DFT results

B20 AlPt (P2_13, no. 198) by DFT (PBEsol) => cell length a 4.868 angstrom, calculated density 12.78 g/cm3, average nearest-neighbour interatomic distance 2.596 angstrom, separation of the closest pair of atoms 2.596 angstrom [lab value: a = 4.855 Å (B20), density = 12.8 g/cm³ (X-ray)]
S8Sn3Zr (R-3m, no. 166), phosphorus substitutional on sulfur (P_S) (next to 3 Sn), 1 in 16 by DFT (PBEsol) => cell length a 7.365 angstrom, lattice constant c 17.75 angstrom, average of the 3 shortest interatomic distances from the doping site 2.568 angstrom, per-atom volume change ΔV/V_0 0.529 %
CoNi3Si8 (Cmmm, no. 65) by DFT (PBE) => cell length a 7.648 angstrom, length of lattice vector b 10.79 angstrom, lattice constant c 3.830 angstrom
W3GeSi5 (Fmm2) by DFT (r2SCAN) => cell length a 4.574 angstrom, length of lattice vector b 13.72 angstrom, lattice constant c 7.862 angstrom
Ga2NiS4, indium substitutional on gallium (In_Ga) in a sheet, 1 in 8 by DFT (PBE) (remark: not the ground state) => cell length a 3.684 angstrom, geometric thickness (center to center of the outermost atoms) 9.032 angstrom, average of the 4 shortest interatomic distances from the doping site 2.470 angstrom, per-atom area change ΔA/A_0 1.169 %
PbPSe3 (P21/c), S substituting for Se (site 1 of 3), 1 in 24 by DFT (PBEsol) => cell length a 6.928 angstrom, length of lattice vector b 7.629 angstrom, lattice constant c 11.64 angstrom, average distance from the dopant site to its nearest neighbor 2.027 angstrom, per-atom volume change ΔV/V_0 -0.268 %
SeSn3Te2 (P-3m1, no. 164) by DFT (PBEsol) => cell length a 4.365 angstrom, lattice constant c 10.69 angstrom, calculated density 6.503 g/cm3, average nearest-neighbour interatomic distance 3.064 angstrom, separation of the closest pair of atoms 2.995 angstrom
AlCHfNb (P-3m1, no. 164) by DFT (r2SCAN) => cell length a 3.183 angstrom, lattice constant c 14.12 angstrom